First-principles data

Within PET-OMat-S (machine-learned potential), Cd1 Cl1 I2 Mg2 P1 in P4/mmm is found to have a formation energy referenced to the P4/mmm phases of Mg₂CdPCl₃ and Mg₂CdPI₃ of 51.78 meV/atom.